Computed values

reaction TiCpNCl3* → TiCpNCl2* + Cl* on N/Ti-terminated TiN(100) by rev-vdW-DF2 (remark: this method puts whole depositions too far uphill) => reaction energy (each species adsorbed separately) 0.00 eV